DFT results

* H2O + Si2H6 → SiH2(OH)(SiH3) + H2 (in water), un-ionized molecules at 1 M in pure water, without explicit solvation: r2SCAN-D4/SMD//B3LYP-D4 (remark: checked against only a few measurements) reaction free energy at 25 °C -51.8 kJ mol⁻¹
* Si(OH)(CH3)3 + HF → CH4 + SiF(OH)(CH3)2 (in water), un-ionized molecules at 1 M in pure water, without explicit solvation: PBE0-D3(BJ)/SMD//B3LYP-D4 (remark: checked against only a few measurements; the continuum hydrates HF too weakly) reaction free energy at 25 °C -140.6 kJ mol⁻¹
* the aqueous reaction CH3COOH + Ge(OH)3(OGe(OH)3) → Ge(OH)3(OC(O)(CH3)) + Ge(OH)4, undissociated molecules at 1 mol/L in pure water, no explicit solvent: DLPNO-CCSD(T)/CBS//B3LYP-D4 plus ωB97M-V/SMD solvation (remark: checked against only a few measurements) reaction free energy at 25 °C 6.4 kJ mol⁻¹
* H2O2 + SnH3(GeH3) → H2O + SnH3(OGeH3) (in water), un-ionized molecules at 1 M in pure water, without explicit solvation: r2SCAN-D4/SMD//B3LYP-D4 (remark: checked against only a few measurements) reaction free energy at 25 °C -325.9 kJ mol⁻¹
* aqueous process that converts H2O + Sc(OH)2(OScF(OH)(H2O))(H2O) to ScF(OH)2(H2O) + Sc(OH)3(H2O), un-ionized molecules at 1 M in pure water, without explicit solvation: PBE0-D3(BJ)/SMD//B3LYP-D4 (remark: checked against only a few measurements) reaction free energy at 25 °C 42.9 kJ mol⁻¹
* SiH2F(SiH3) + H2O → HF + SiH2(OH)(SiH3) (in water), un-ionized molecules at 1 M in pure water, without explicit solvation: DLPNO-CCSD(T)/CBS//B3LYP-D4 plus ωB97M-V/SMD solvation (remark: checked against only a few measurements; the continuum hydrates HF too weakly) reaction free energy at 25 °C 31.8 kJ mol⁻¹
* the aqueous reaction SiF3(CH2SiH3) + H2O → SiH3(CH3) + SiF3(OH), undissociated molecules at 1 mol/L in pure water, no explicit solvent: LC-ωPBE-D3(BJ)/SMD//B3LYP-D4 (remark: checked against only a few measurements) reaction free energy at 25 °C -75.0 kJ mol⁻¹
* H2O + Sn(OH)3(OSi(OH)3) → Si(OH)4 + Sn(OH)4 (in water), un-ionized molecules at 1 M in pure water, without explicit solvation: ωB97M-V/C-PCM//B3LYP-D4 (remark: checked against only a few measurements) reaction free energy at 25 °C -5.3 kJ mol⁻¹
* Si(OH)2(CH3)(OSiH3) + NH3 → Si(OH)2(CH3)(NH2) + SiH3(OH) (in water), un-ionized molecules at 1 M in pure water, without explicit solvation: ωB97M-V/C-PCM//B3LYP-D4 (remark: checked against only a few measurements) reaction free energy at 25 °C 60.2 kJ mol⁻¹
* H2O + SiH(OSiH3)3 → SiH3(OH) + SiH(OH)(OSiH3)2 (in water), un-ionized molecules at 1 M in pure water, without explicit solvation: LC-ωPBE-D3(BJ)/SMD//B3LYP-D4 (remark: checked against only a few measurements) reaction free energy at 25 °C 9.9 kJ mol⁻¹
* Si(OH)2(CH3)(OSiH3) + H2O → CH4 + Si(OH)3(OSiH3) (in water), un-ionized molecules at 1 M in pure water, without explicit solvation: ωB97M-V/SMD//B3LYP-D4 (remark: checked against only a few measurements) reaction free energy at 25 °C -99.1 kJ mol⁻¹, reaction electronic energy -87.7 kJ mol⁻¹
* aqueous process that converts HCl + In(OH)2(NHInF(OH)(H2O))(H2O) to In(OH)2(NH2)(H2O) + InFCl(OH)(H2O), un-ionized molecules at 1 M in pure water, without explicit solvation: PBE0-D3(BJ)/SMD//B3LYP-D4 (remark: checked against only a few measurements) reaction free energy at 25 °C -75.7 kJ mol⁻¹